| formula | space group | system | theory | remark | result |
|---|---|---|---|---|---|
| orthorhombic PdBaS2 | Cmcm | -2% biaxial strain parallel to (001) | TASK | doubtful | hole eff. mass (directional harmonic avg.) 1.391 m_0 |
| In5GaAlP7 | R3m | +1.2% biaxial strain in the (0001) plane | DFT (r2SCAN) | - | hole eff. mass (directional harmonic avg.) 0.218 m_0; strain energy 3.365 meV atom⁻¹; average in-plane stress (σxx + σyy)/2 (tensile > 0) 1.828 GPa |
| MgSc2Te4 | Ama2 | - | DFT (r2SCAN) | - | hole eff. mass (directional harmonic avg.) 1.464 m_0; Hill-averaged shear modulus GH 7.42 GPa; E_Hill 19.74 GPa; νH 0.331; longitudinal sound velocity vl (polycrystalline) 2.718 km s⁻¹ |
| rhombohedral Pb2TlKBr6 | R3 | - | DFT-LDA | - | hole eff. mass (directional harmonic avg.) 0.401 m_0 |
| monoclinic C14H24Si2 | C2/m | - | r2SCAN+D3(BJ)-ATM+SOC | doubtful | hole eff. mass (directional harmonic avg.) 2.861 m_0 |
| monoclinic AlScPAs | Cm | - | DFT (r2SCAN) | - | hole eff. mass (directional harmonic avg.) 0.500 m_0; median of the energy distribution of optical transitions 3.128 eV |
| triclinic C12H16Cl4N2O6Pt | P-1 | at 4 GPa | DFT-LDA | - | hole eff. mass (directional harmonic avg.) 1.627 m_0 |
| trigonal BeCaPH | P3m1 | - | r2SCAN+SOC | - | hole eff. mass (directional harmonic avg.) 0.447 m_0 |
| monoclinic ordered W0.5Mo0.5Se0.25Te1.75 | Cm | - | r2SCAN+rVV10 | doubtful: two programs disagree under rev-vdW-DF2 | hole eff. mass (directional harmonic avg.) 1.555 m_0 |
| orthorhombic ordered Sr2Si0.5Ge0.5O4 | Cmmm | - | DFT (r2SCAN) | doubtful | hole eff. mass (directional harmonic avg.) 1.427 m_0 |
| tetragonal CuNa2Cl3 | I4/mmm | - | DFT-LDA | - | hole eff. mass (directional harmonic avg.) 1.337 m_0 |
| rhombohedral Li6SrF8 | R-3 | - | DFT-LDA | doubtful | hole eff. mass (directional harmonic avg.) 4.325 m_0 |
| rhombohedral PbRb2Se2O8 | R-3m | - | revTPSS | - | hole eff. mass (directional harmonic avg.) 2.776 m_0 |
| cubic BiBa2PO6 | Fm-3m | - | DFT (r2SCAN) | doubtful | hole eff. mass (directional harmonic avg.) 1.143 m_0 |
| rhombohedral Bi2MgK2Rb2 | R-3m | cell parameters taken from Rb2K2CdBi2 | SCAN | - | hole eff. mass (directional harmonic avg.) 1.377 m_0 |
| monoclinic GeIBr | C2/m | - | r2SCAN+rVV10 | doubtful | hole eff. mass (directional harmonic avg.) 1.436 m_0 |
| Pb3Ti2SnO9 | Cm | -4.5% uniaxial strain along [001], other dimensions held | AM05 | - | hole eff. mass (directional harmonic avg.) 0.550 m_0 |
| monoclinic ordered Mg0.5Cd0.25Zn0.25Te | Cm | - | vdW-DF-cx | - | hole eff. mass (directional harmonic avg.) 0.279 m_0 |
| orthorhombic CdSrBa2Te4 | Imma | ordered Imma structure with 62% unlike-atom pairs | DFT (r2SCAN) | - | hole eff. mass (directional harmonic avg.) 0.394 m_0; energy per atom referenced to the P2/m atomic arrangement 10.55 meV atom⁻¹ |
| BaCa4Te3Se2 | Cm | -1.2% biaxial strain in the (010) plane | DFT (PBEsol) | - | hole eff. mass (directional harmonic avg.) 0.348 m_0; strain energy 2.267 meV atom⁻¹; average in-plane stress (σxx + σyy)/2 (tensile > 0) -1.001 GPa |
| CH2ClI | Pna21 | +1% biaxial strain in the (001) plane | DFT (r2SCAN) | - | hole eff. mass (directional harmonic avg.) 2.800 m_0 |
| SrAlGeH | P3m1 | +2% biaxial strain in the (10-10) plane | rev-vdW-DF2 | - | hole eff. mass (directional harmonic avg.) 0.270 m_0; strain energy 4.739 meV atom⁻¹; average in-plane stress (σxx + σyy)/2 (tensile > 0) 1.862 GPa |
| InGaAl3Sb5 | Cm | +0.8% biaxial strain in the (001) plane | GAM | doubtful: the gap is so narrow that the bands may be inverted | hole eff. mass (directional harmonic avg.) 0.049 m_0 |
| monoclinic SnHgLi2S2Te2 | C2 | - | DFT (r2SCAN) | doubtful | hole eff. mass (directional harmonic avg.) 0.378 m_0 |